First-principles data

Within r2SCAN+rVV10, Ca2BCF3 (P4/nbm, no. 125) is found to have a volume per atom of 12.2 Å3/atom.
LiZrRuGe (F-43m) was studied in PBEsol with the coupling to phonons, where its Sommerfeld constant γ equals 22.19 mJ/(mol K²).
potassium iodate (Cc, no. 9) was studied in r2SCAN+rVV10, where its net magnetization equals 0.00 μ_B/atom.
Within r2SCAN+rVV10, Li5Ir2 (P4/mbm) is found to have an ω_p (maximum over directions) of 8.37 eV and a difference between the maximum and minimum plasma frequencies of 6.78 eV.